Calculated properties

Crystal	Space group	System	Functional	Density of states within about 0.4 eV of the Fermi energy [states/eV per atom]
TaMoSe4	-	Bi_Ta in a sheet, x_Bi = 25%	DFT-PBE	0.398
Zr2CN	Pmmm	B_N, biaxially strained by +3% in the (100) plane ({110} in cubic notation), substituted fraction 1/8	DFT (LDA)	0.232